Computed values

Task: estimate the DFT-PBE result for a neutral B_i center in trigonal HfTi2N3 (space group P-3m1, no. 164) (calculated in a cell of 24 atoms).
Answer: largest host-atom relaxation distance 0.459 Å